DFT results

chalcopyrite ZnGeP2 [I-42d] by a model fitted to full electron-phonon transport (PBEsol, on bands fitted to HSE06's, with spin-orbit coupling) → maximum p-type power factor (direction-averaged, from a model fitted to full matrix elements) 22 μW/(cm K²)
chalcopyrite-type NaPN2 by a model fitted to full electron-phonon transport (PBEsol, on bands fitted to HSE06's) → maximum p-type power factor (direction-averaged, from a model fitted to full matrix elements) 15 μW/(cm K²)
K3Ag3P2 [R-3m] by a model fitted to full electron-phonon transport (PBEsol, on bands fitted to HSE06's, with spin-orbit coupling) → maximum p-type power factor (direction-averaged, from a model fitted to full matrix elements) 8.0 μW/(cm K²)
CsBaBr3 [R3c] by a model fitted to full electron-phonon transport (PBEsol, on bands fitted to HSE06's, with spin-orbit coupling) → maximum p-type power factor (direction-averaged, from a model fitted to full matrix elements) 0.7 μW/(cm K²)
ilmenite-type KSbO3 by a model fitted to full electron-phonon transport (PBEsol, on bands fitted to HSE06's) → maximum p-type power factor (direction-averaged, from a model fitted to full matrix elements) 3.7 μW/(cm K²)
tolovkite (IrSbS) [P213] by a model fitted to full electron-phonon transport (PBEsol, on bands fitted to HSE06's, with spin-orbit coupling) → maximum p-type power factor (direction-averaged, from a model fitted to full matrix elements) 41 μW/(cm K²)
AlS [P63/mmc] by a model fitted to full electron-phonon transport (PBEsol, on bands fitted to HSE06's) → maximum p-type power factor (direction-averaged, from a model fitted to full matrix elements) 12 μW/(cm K²)
Mg2Al2Se4S [P-3m1] by a model fitted to full electron-phonon transport (PBEsol, on bands fitted to HSE06's, with spin-orbit coupling) → maximum p-type power factor (direction-averaged, from a model fitted to full matrix elements) 2.2 μW/(cm K²)
AlSe [P63/mmc] by a model fitted to full electron-phonon transport (PBEsol, on bands fitted to HSE06's, with spin-orbit coupling) → maximum p-type power factor (direction-averaged, from a model fitted to full matrix elements) 7.9 μW/(cm K²)
SnS2 [P42/nmc] by a model fitted to full electron-phonon transport (PBEsol, on bands fitted to HSE06's) → maximum p-type power factor (direction-averaged, from a model fitted to full matrix elements) 8.0 μW/(cm K²)
Rb2BaBr4 [I-42d] by a model fitted to full electron-phonon transport (PBEsol, on bands fitted to HSE06's, with spin-orbit coupling) → maximum p-type power factor (direction-averaged, from a model fitted to full matrix elements) 0.7 μW/(cm K²)
BaCaSn [Pnma] by a model fitted to full electron-phonon transport (PBEsol, on bands fitted to HSE06's, with spin-orbit coupling) → maximum p-type power factor (direction-averaged, from a model fitted to full matrix elements) 11 μW/(cm K²)
RbTlHfSe3 [P21/m] by a model fitted to full electron-phonon transport (PBEsol, on bands fitted to HSE06's, with spin-orbit coupling) → maximum p-type power factor (direction-averaged, from a model fitted to full matrix elements) 3.2 μW/(cm K²)
ZnIn2SnO6 [R3] by a model fitted to full electron-phonon transport (PBEsol, on bands fitted to HSE06's, with spin-orbit coupling) → maximum p-type power factor (direction-averaged, from a model fitted to full matrix elements) 9.6 μW/(cm K²)
2H-MoS2 [P63/mmc] by a model fitted to full electron-phonon transport (PBEsol, on bands fitted to HSE06's) → maximum p-type power factor (direction-averaged, from a model fitted to full matrix elements) 28 μW/(cm K²)
InGaTe3 [Cc] by a model fitted to full electron-phonon transport (PBEsol, on bands fitted to HSE06's, with spin-orbit coupling) → maximum p-type power factor (direction-averaged, from a model fitted to full matrix elements) 7.8 μW/(cm K²), maximum n-type power factor (direction-averaged, from a model fitted to full matrix elements) 14 μW/(cm K²)
Ba2GeSe2S2 [Ama2] by a model fitted to full electron-phonon transport (PBEsol, on bands fitted to HSE06's, with spin-orbit coupling) → maximum p-type power factor (direction-averaged, from a model fitted to full matrix elements) 3.0 μW/(cm K²), maximum n-type power factor (direction-averaged, from a model fitted to full matrix elements) 2.2 μW/(cm K²)
MgTe [F-43m] by a model fitted to full electron-phonon transport (PBEsol, on bands fitted to HSE06's, with spin-orbit coupling) → maximum p-type power factor (direction-averaged, from a model fitted to full matrix elements) 6.7 μW/(cm K²)
RbSnP [P63mc] by a model fitted to full electron-phonon transport (PBEsol, on bands fitted to HSE06's, with spin-orbit coupling) → maximum p-type power factor (direction-averaged, from a model fitted to full matrix elements) 9.8 μW/(cm K²)
chalcopyrite MgGeP2, carriers: holes by a model fitted to full electron-phonon transport (PBEsol, on bands fitted to HSE06's, with spin-orbit coupling) → maximum p-type power factor (direction-averaged, from a model fitted to full matrix elements) 11 μW/(cm K²)
ilmenite NaSbO3 by a model fitted to full electron-phonon transport (PBEsol, on bands fitted to HSE06's) → maximum p-type power factor (direction-averaged, from a model fitted to full matrix elements) 3.9 μW/(cm K²)
Ag2Cu2TiS4 [I-42m], carriers: both by a model fitted to full electron-phonon transport (PBEsol, on bands fitted to HSE06's, with spin-orbit coupling) → maximum p-type power factor (direction-averaged, from a model fitted to full matrix elements) 7.2 μW/(cm K²)
PtSnS [P213] by a model fitted to full electron-phonon transport (PBEsol, on bands fitted to HSE06's, with spin-orbit coupling) → maximum p-type power factor (direction-averaged, from a model fitted to full matrix elements) 54 μW/(cm K²)
ScAlCO [P63mc] by a model fitted to full electron-phonon transport (PBEsol, on bands fitted to HSE06's) → maximum p-type power factor (direction-averaged, from a model fitted to full matrix elements) 13 μW/(cm K²)
BaCu2O2 [I41/amd] by a model fitted to full electron-phonon transport (PBEsol, on bands fitted to HSE06's, with spin-orbit coupling) → maximum p-type power factor (direction-averaged, from a model fitted to full matrix elements) 3.0 μW/(cm K²)
CdBeS2 [Pna21] by a model fitted to full electron-phonon transport (PBEsol, on bands fitted to HSE06's, with spin-orbit coupling) → maximum p-type power factor (direction-averaged, from a model fitted to full matrix elements) 6.4 μW/(cm K²)
CsErTe2 [P63/mmc] by a model fitted to full electron-phonon transport (PBEsol, on bands fitted to HSE06's) → maximum p-type power factor (direction-averaged, from a model fitted to full matrix elements) 9.6 μW/(cm K²)
Al4C2SeS [I-4] by a model fitted to full electron-phonon transport (PBEsol, on bands fitted to HSE06's, with spin-orbit coupling) (remark: not converged) → maximum p-type power factor (direction-averaged, from a model fitted to full matrix elements) 20 μW/(cm K²)
defect chalcopyrite ZnGa2Te4 by a model fitted to full electron-phonon transport (PBEsol, on bands fitted to HSE06's, with spin-orbit coupling) → maximum p-type power factor (direction-averaged, from a model fitted to full matrix elements) 14 μW/(cm K²)
MgAl2Te4 [I-4] by a model fitted to full electron-phonon transport (PBEsol, on bands fitted to HSE06's, with spin-orbit coupling) → maximum p-type power factor (direction-averaged, from a model fitted to full matrix elements) 8.4 μW/(cm K²)
Cu2Al2TeSe3 [C2] by a model fitted to full electron-phonon transport (PBEsol, on bands fitted to HSE06's, with spin-orbit coupling) (remark: not converged) → maximum p-type power factor (direction-averaged, from a model fitted to full matrix elements) 14 μW/(cm K²)